Ga6NP5 (space group P3m1) (+0.5% biaxial strain in the (0001) plane) was studied in GGA-PBEsol, where its ΔE vs. the undeformed cell equals 0.403 meV atom⁻¹ and its avg. in-plane stress (+ = tension) equals 0.987 GPa.
6H-silicon carbide (shear strain of +3.6% between the [11-20] and [1-100] directions) was studied in EDIP (force field), where its ΔE vs. the undeformed cell equals 6.402 meV atom⁻¹ and its shear stress σs equals 5.448 GPa.
C2 N3 Ti8 (space group C2/m) (+0.75% isotropic strain within the (001) plane) was studied in PET-OMat-S (machine-learned potential), where its ΔE vs. the undeformed cell equals 1.470 meV atom⁻¹ and its avg. in-plane stress (+ = tension) equals 2.531 GPa.
Co2 Fe1 Ga3 (space group P4/mmm) (+1% isotropic strain within the (001) plane) was studied in SevenNet-0 (machine-learned potential), where its ΔE vs. the undeformed cell equals 1.175 meV atom⁻¹ and its avg. in-plane stress (+ = tension) equals 1.541 GPa.
Within r2SCAN meta-GGA, Yb2AgAuIn4 (space group Amm2) (-3% uniaxial strain along [010]) is found to have a ΔE vs. the undeformed cell of 4.002 meV atom⁻¹ and a uniaxial normal stress (compression negative) of -1.680 GPa.
MoIr3 (space group P63/mmc) (-1.5% biaxial strain in the (0001) plane, other dimensions held) was studied in GGA-PBEsol, where its ΔE vs. the undeformed cell equals 18.95 meV atom⁻¹ and its avg. in-plane stress (+ = tension) equals -14.64 GPa.
Within PET-OMat-S (machine-learned potential), Hf1 N4 V1 Zr2 (space group Cm) (-0.75% axial strain in the [100] direction) is found to have a ΔE vs. the undeformed cell of 0.588 meV atom⁻¹ and a uniaxial normal stress (compression negative) of -2.248 GPa.
Within SevenNet-l3i5 (machine-learned potential), V2AlC MAX phase (space group P63/mmc) (+2.25% biaxial strain in the (10-10) plane) is found to have a ΔE vs. the undeformed cell of 9.185 meV atom⁻¹ and an avg. in-plane stress (+ = tension) of 5.326 GPa.
Within EAM (force field), NiPtAg4Cu10 (space group Pm) (-1.5% uniaxial strain along [001]) is found to have a ΔE vs. the undeformed cell of 1.495 meV atom⁻¹ and a uniaxial normal stress (compression negative) of -2.347 GPa.
Within PET-MAD-S 1.6 (machine-learned potential), L10 AuCu (-0.8% axial strain in the [110] direction) is found to have a ΔE vs. the undeformed cell of 0.195 meV atom⁻¹ and a uniaxial normal stress (compression negative) of -0.522 GPa.
C5H4F2OS2 (space group C2/c) (+1.5% isotropic strain within the (100) plane) was studied in r2SCAN+rVV10, where its ΔE vs. the undeformed cell equals 0.516 meV atom⁻¹ and its avg. in-plane stress (+ = tension) equals 0.404 GPa.
Within GGA-PBEsol, Ir1 Rh1 Si2 (space group P21/m) (biaxially strained by +1% in the (010) plane, cell otherwise fixed) is found to have a ΔE vs. the undeformed cell of 4.726 meV atom⁻¹ and an avg. in-plane stress (+ = tension) of 5.528 GPa.
Within vdW-DF-C09, tetragonal barium titanate (space group P4mm) (+2.4% axial strain in the [110] direction) is found to have a ΔE vs. the undeformed cell of 6.225 meV atom⁻¹ and a uniaxial normal stress (compression negative) of 6.542 GPa.
Within GGA-PBEsol, NbWMn4 (space group P-3m1) (+3% biaxial strain in the (0001) plane, other dimensions held) is found to have a ΔE vs. the undeformed cell of 43.37 meV atom⁻¹ and an avg. in-plane stress (+ = tension) of 17.42 GPa.
Ni5 Pt4 (space group I4/mmm) (-0.8% isotropic strain within the (001) plane) was studied in MEAM (force field), where its ΔE vs. the undeformed cell equals 1.304 meV atom⁻¹ and its avg. in-plane stress (+ = tension) equals -2.083 GPa.
Ba2 Ca1 Ru1 Se6 (space group I4/m) (+1.2% isotropic strain within the (001) plane) was studied in SevenNet-0 (machine-learned potential), where its ΔE vs. the undeformed cell equals 2.442 meV atom⁻¹ and its avg. in-plane stress (+ = tension) equals 1.125 GPa.